Computed values

Compound, Symmetry, Functional, E_form [eV atom⁻¹]
In2AsBi, I-42d, PET-MAD-S 1.6+D3(BJ) (machine-learned potential), -0.19